Simulation summary

Compound, Space group, Theory, Volume [Å³ per atom]
C11H15BINO4, P21, r²SCAN+rVV10, 9.7